crystal; space group; method; result
Al5Rh(BO3)6; P-3; DFT-r2SCAN; "density ρ 4.03 g/cm3; signed distance to the hull of all other phases (positive above) 6 meV per atom; E_coh 6.47 eV atom⁻¹"
cubic La3Co2Ga3O12; No. 230; DFT-r2SCAN; "density ρ 6.32 g/cm3; signed distance to the hull of all other phases (positive above) 58 meV per atom; E_coh 5.69 eV atom⁻¹"
monoclinic Bi3SbS6; No. 7; r2SCAN+rVV10; "density ρ 5.45 g/cm3; signed distance to the hull of all other phases (positive above) 330 meV per atom; E_coh 2.98 eV atom⁻¹"
W5TeO18; P-3; r2SCAN+U; "high-frequency relative permittivity 6.40; lowest optical phonon frequency -182 cm⁻¹; maximum phonon frequency ω_max at Γ (with NAC) 1055 cm⁻¹; largest principal refractive index 2.54; largest principal value of Z*(W) 11.34 e"